Calculated properties

Formula	System	Functional	Remark	NQCC C_Q for ¹⁷O [MHz]
reduced-density amorphous InGaZnO4 (ρ = 5.24 g cm⁻³)	O atom (bonded to 1 In and 2 Ga at 1.82 to 2.24 Å), quenched structure 6, no defects	r2SCAN with semicore states	such values missed their lab check; a learned potential made the glass	5.06
a-In–Ga–Zn–O with cation ratio In:Ga:Zn = 2:1:1	O atom (bonded to 1 In, 1 Ga and 1 Zn at 1.83 to 2.12 Å), quenched structure 5, no defects	HSE06 on r2SCAN geometries	such values missed their lab check; a learned potential made the glass	4.39